* MgZrTi2N in P4/mmm: r²SCAN absorption cross section per unit volume of a small sphere in water from 400 to 700 nm 15 μm²/μm³, absorption cross section per unit volume of a small sphere in water from 700 to 1350 nm 5.3 μm²/μm³
* CaPd3 in R-3m: r²SCAN absorption cross section per unit volume of a small sphere in water from 400 to 700 nm 21 μm²/μm³, absorption cross section per unit volume of a small sphere in water from 700 to 1350 nm 4.8 μm²/μm³
* Sr4Pt3Cu in Pmm2: r²SCAN absorption cross section per unit volume of a small sphere in water from 400 to 700 nm 18 μm²/μm³, absorption cross section per unit volume of a small sphere in water from 700 to 1350 nm 7.1 μm²/μm³
* Ca3Au4Al4 in Immm: r²SCAN absorption cross section per unit volume of a small sphere in water from 400 to 700 nm 22 μm²/μm³, absorption cross section per unit volume of a small sphere in water from 700 to 1350 nm 6.2 μm²/μm³